Simulation summary

Crystal	Symmetry	Case	Functional	Remark	Result
orthorhombic CoZn4Zr	Pmma	neutral Co-site vacancy (VCo), 24-atom supercell, elemental reference states	MS-PBEl	doubtful: it includes the strain energy of another functional's geometry	formation energy -0.01 eV
trigonal As4Ga3In5P4	P3m1	Al atom occupying an In lattice site (AlIn) (site 3 of 5), substituted fraction x = 1/15	BEEF-vdW	doubtful: it includes the strain energy of another functional's geometry	energy of substitution -0.67 eV